| Formula | Symmetry | System | Theory | Remark | Computed minimum direct band gap [eV] | measured |
|---|---|---|---|---|---|---|
| Cs2SnCl4Br2(100) surface | I4/mmm | 7.5 Å thick film | DFT-LDA | - | 2.340 | - |
| In2NAs | Pmc21 | (110) surface, 13.5 Å film | r2SCAN+SOC | - | 0.589 | - |
| GaAlSe3(11-20) surface | R3c | 12.9 Å thick film | TASK | doubtful: the cells may differ in a second way, such as a distortion that only some of them made, so their differences needn't come from the stated change | 1.854 | - |
| InGa3AsSb3(11-20) surface | R3m | 8.6 Å thick film | HISS | - | 1.664 | - |
| CsAc2F7(100) surface | Cmmm | 11.6 Å thick film | HISS+SOC | - | 8.094 | - |
| CsTlCu2Cl4 | I222 | - | r2SCAN+D3(BJ)-ATM | - | 3.183 | - |
| K2MoO2S2 (potassium dithiomolybdate) | C2/c | (001) face, 4.1 Å thick film | HSEsol+SOC | - | 3.562 | - |
| Rb2HOBr | P21/m | - | HLE17 | - | 5.014 | - |
| ZrSnO4(110) surface | C2/c | 9.2 Å thick film | r2SCAN+rVV10 | - | 3.359 | - |
| ordered Rb0.8K0.2F(110) surface | I4/m | 12.4 Å thick film | HSE06 hybrid DFT | - | 6.287 | - |
| In2O3 (indium oxide) | R-3 | - | HSE06 hybrid DFT | - | 2.787 | In2O3 (Ia-3): band gap 2.7 eV |
| GaAlAsSb(11-20) surface | R3m | 4.2 Å thick film | HSE06 hybrid DFT | - | 2.254 | - |